bare Ir(111), reacted W(CO)6 (split into C4O4W (on Ir) and 2 × CO (on Ir)), coverage 0.98 per nm² by r2SCAN on r2SCAN+rVV10 geometries (remark: other products may be lower) → Φ_(surface+adsorbate) 5.81 eV
Ru(0001) surface with a 1/4 ML p(2×2) oxygen adlayer in hcp hollow sites, reacted GeCl4 (split into Cl2Ge (on O and Ru) and 2 × Cl (on Ru)), adsorption density 0.99 nm⁻² by r2SCAN on r2SCAN+rVV10 geometries (remark: other products may be lower) → Φ_(surface+adsorbate) 5.56 eV
bare TiN(100), intact adsorbed Ta(NMe2)5, coverage 0.86 per nm² by r2SCAN on r2SCAN+rVV10 geometries → Φ_(surface+adsorbate) 2.57 eV
pristine Mo(110), reacted HfCp2Me2 (split into C11H13Hf (on Mo) and CH3 (on Mo)), adsorption density 0.89 nm⁻² by r2SCAN on r2SCAN+rVV10 geometries (remark: other products may be lower) → Φ_(surface+adsorbate) 3.13 eV
bare Rh(111), reacted W(CO)6 (split into C4O4W (on Rh) and 2 × CO (on Rh)), coverage 1.01 per nm² by r2SCAN on r2SCAN+rVV10 geometries (remark: other products may be lower) → Φ_(surface+adsorbate) 5.83 eV
RuAl(110) (clean surface), reacted Sn(NMe2)4 (split into C6H18N3Sn (on Al and Ru) and C2H6N (on Al and Ru)), adsorption density 1.00 nm⁻² by r2SCAN on r2SCAN+rVV10 geometries (remark: other products may be lower) → Φ_(surface+adsorbate) 3.78 eV
clean (010)-oriented NiSi surface (Pnma convention, b shorter than a and c), intact adsorbed O3, adsorption density 0.89 nm⁻² by r2SCAN on r2SCAN+rVV10 geometries (remark: the thin slab distorts; the surface is metastable, as it has a lower form; at best metastable, as a reacted form is lower) → Φ_(surface+adsorbate) 5.20 eV
pristine Cu(111), reacted InCl3 (split into ClIn (on Cu) and 2 × Cl (on Cu)), adsorption density 1.14 nm⁻² by r2SCAN on r2SCAN+rVV10 geometries (remark: other products may be lower) → Φ_(surface+adsorbate) 5.50 eV
pristine W(110), reacted TiCl4 (split into Cl2Ti (on W) and 2 × Cl (on W)), adsorption density 0.88 nm⁻² by r2SCAN on r2SCAN+rVV10 geometries (remark: other products may be lower) → Φ_(surface+adsorbate) 4.45 eV
clean C54-TiSi2(001), intact adsorbed BF3, adsorption density 0.64 nm⁻² by r2SCAN on r2SCAN+rVV10 geometries (remark: the thin slab distorts; the surface is metastable, as it has a lower form) → Φ_(surface+adsorbate) 4.26 eV
bare NiAl(110), intact adsorbed InCl3, coverage 1.08 per nm² by r2SCAN on r2SCAN+rVV10 geometries → Φ_(surface+adsorbate) 5.71 eV